DFT results

crystal & space group & case & functional & remark & result \\
\hline
D1a Ni$_{4}$W & - & - & PBEsol & doubtful & Drude plasma energy (in the basal plane) 2.865 eV \\
tetragonal IrB & I4$_{1}$md, tetragonal & - & PBEsol & doubtful & Drude plasma energy (in the basal plane) 3.243 eV \\
Zr2Si & P63/mmc & - & r2SCAN & doubtful & Drude plasma energy (in the basal plane) 1.621 eV; resistivity times mean free path, ρλ (in the basal plane) 67.27 10⁻¹⁶ Ω m²; resistivity times mean free path, ρλ (along c) 25.84 10⁻¹⁶ Ω m² \\
tetragonal ZnRhPtTi & I$\bar{4}$m2, tetragonal & - & r2SCAN & doubtful & Drude plasma energy (in the basal plane) 2.547 eV \\
rhombohedral Zr$_{2}$MgC & R$\bar{3}$m, rhombohedral & at the lattice parameters of MgTi$_{2}$C & r2SCAN & doubtful & Drude plasma energy (in the basal plane) 3.649 eV \\